Computed values

Task: estimate the PBE result for V2Rh4GeAs (space group P4/mmm).
Answer: V/N 14 A^3/atom

Q: What does HSE06 give for monoclinic Cs3As11 (space group C2)?
A: The calculated lowest direct bandgap is 1.97 eV.

Q: What does HSE06 give for LiYSe2 (space group R-3m)?
A: The formation energy per atom is -1.9 eV/atom.

Task: estimate the r2SCAN result for monoclinic NaCaC2N (space group Cm).
Answer: ρ_calc 2.46 g/cm³ and cohesive energy 5.06 eV/atom

Task: estimate the PBE linear response result for trigonal Mn7Bi8 (space group P-3m1) (transition: Curie).
Answer: θCW (linear response) 726 K and magnon band width W_mag (linear-response method) 170 meV

Q: What does optB86b-vdW give for monoclinic Ta3TeSe5 (space group Cm)?
A: The magnetization M is 0.0 Bohr magnetons per atom.

Task: estimate the r2SCAN result for monoclinic Si5O7Cl6 (space group C2).
Answer: V/N 25 A^3/atom

Q: What does r2SCANh give for monoclinic Si2SeS3 (space group C2)?
A: The V/N is 23 A^3/atom.

Task: estimate the r2SCAN result for orthorhombic Ca2Pt (space group Pnma).
Answer: V/N 26 A^3/atom

Q: What does r2SCAN give for orthorhombic NaNpO2(CO3) (space group Pmn21) (remark: the magnetic order is undecided)?
A: The magnetization M is 0.2 Bohr magnetons per atom.

Q: What does r2SCAN give for PdPt2CuZn2 (space group P4/mmm)?
A: The ρ_calc is 13.86 g/cm³, the formation energy with respect to competing phases is 14 meV per atom, the cohesive energy is 4.20 eV/atom and the electronic density of states at the Fermi level N(EF) is 0.27 per eV per atom.

Q: What does r2SCAN+rVV10 give for CsAs4O6F (space group C2/m)?
A: The ρ_calc is 4.34 g/cm³, the formation energy with respect to competing phases is 5 meV per atom and the cohesive energy is 4.15 eV/atom.

Q: What does PBE give for orthorhombic Cs2SnP2 (space group Ibam)?
A: The magnetization M is 0.0 Bohr magnetons per atom.

Q: What does r2SCAN give for tetragonal Mn4AgAu (space group P4/mmm)?
A: The ρ_calc is 9.27 g/cm³, the cohesive energy is 3.39 eV/atom and the electronic density of states at the Fermi level N(EF) is 0.25 per eV per atom.

Q: What does r2SCAN give for hexagonal Ca2Lu3Bi3 (space group P63/mcm)?
A: The formation energy per atom is -0.7 eV/atom.

Task: estimate the r2SCAN+rVV10 result for orthorhombic Cs2K2AuBi (space group Pmn21).
Answer: ρ_calc 5.06 g/cm³ and cohesive energy 2.04 eV/atom

Q: What does r2SCAN give for rhombohedral Ba3Tm2O6 (space group R-3m) (remark: 4f moments left out)?
A: The magnetization M is 0.0 Bohr magnetons per atom.

Q: What does r2SCAN+rVV10 give for CaCl2-type platinic oxide?
A: The formation energy per atom is -0.7 eV/atom.
In the lab, PtO2 (phase not stated) shows a formation enthalpy of -134 kJ/mol (298 K).

Task: estimate the PBE result for CaSnO3 (space group R-3).
Answer: ρ_calc 4.97 g/cm³, formation energy with respect to competing phases -8 meV per atom and cohesive energy 5.13 eV/atom
In the lab, CaSnO3 (perovskite type, Pnma) shows a density of 5.572 g/cm³ (X-ray cell volume).

Task: estimate the r2SCAN+U+rVV10 result for orthorhombic Li2VBr4 (space group Cmmm).
Answer: formation energy per atom -1.5 eV/atom

Task: estimate the r2SCAN result for tetragonal Sc2IrIn8 (space group P4/mmm).
Answer: formation energy per atom -0.4 eV/atom

Task: estimate the r2SCAN+rVV10 result for triclinic MnAlSb2O6 (space group P-1).
Answer: ρ_calc 4.91 g/cm³ and cohesive energy 5.06 eV/atom

Task: estimate the r2SCAN+U result for Li4Fe2Ti2O9 (space group Cmmm).
Answer: ρ_calc 3.76 g/cm³ and formation energy with respect to competing phases 56 meV per atom

Task: estimate the r2SCAN result for orthorhombic Ca3Ge (space group Pnma).
Answer: V/N 32 A^3/atom

Task: estimate the r2SCAN+rVV10 result for rhombohedral Cs2K3AgAs2 (space group R-3m).
Answer: calculated lowest direct bandgap 1.47 eV

Q: What does LDA give for tetragonal silicon(IV) oxide (SiO2) (space group I-42d)?
A: The formation energy per atom is -3.0 eV/atom.
In the lab, SiO2 (amorphous) shows a formation enthalpy of -903.49 kJ/mol (298.15 K).

Task: estimate the PBE result for tetragonal Gd4ZnAl (space group I422).
Answer: V/N 28 A^3/atom

Q: What does r2SCAN give for CrTe (space group F-43m)?
A: The ρ_calc is 4.90 g/cm³, the formation energy with respect to competing phases is 191 meV per atom, the cohesive energy is 3.09 eV/atom and the electronic density of states at the Fermi level N(EF) is 0.60 per eV per atom.

Q: What does HSE06 give for rhombohedral LaFeH7 (space group R3m)?
A: The calculated band gap is 3.4 eV.

Task: estimate the DD-r2SCANH with spin-orbit coupling result for orthorhombic Ba2NiH6 (space group Cmce).
Answer: calculated band gap 2.8 eV

Task: estimate the r2SCAN result for Cu3MoO6 (space group P-1) (remark: the magnetic order is undecided).
Answer: largest atomic magnetic moment 0.58 Bohr magnetons and magnetisation μ0M 0.10 T

Q: What does r2SCAN give for triclinic Bi2Si2O7 (space group P-1)?
A: The formation energy per atom is -2.3 eV/atom.